Simulation summary

Compound & Case & Theory & Remark & ΔE$_{TS}$ relative to the clean surface (gas-phase reference for both) [eV] \\
\hline
reaction HI* → H* + I* on Ru(0001) precovered with 1.3 dmbd per nm² & 1.59 nm² cell, dmbd: 2,3-dimethylbutadiene & rev-vdW-DF2 & this method missed its lab check on clean surfaces' barriers; the clean surface's value is doubtful; the clean surface's cell may differ in width & 0.21 \\
CH$_{3}$OH(ads) → CH$_{3}$O(ads) + H(ads) on Mo(110) at a Cl precoverage of 8.9 nm⁻² & cell cross-section 1.12 nm^2 & optB88-vdW//rev-vdW-DF2 & the same calculation in rev-vdW-DF2 missed its lab check on clean surfaces' barriers; it binds differently on the clean surface & 1.15 \\
CH$_{3}$CH(CH$_{3}$)OH* dissociating to CH$_{3}$CH(CH$_{3}$)O* + H* on Rh(111) at 2.5 Me-amd/nm² & 1.57 nm² cell, Me-amd: N,N'-dimethylacetamidinate & r²SCAN+rVV10//rev-vdW-DF2 & the same calculation in rev-vdW-DF2 missed its lab check on clean surfaces' barriers; the slab's lower magnetic state isn't used; it binds differently on the clean surface; the clean surface's cell may differ in width & -0.12 \\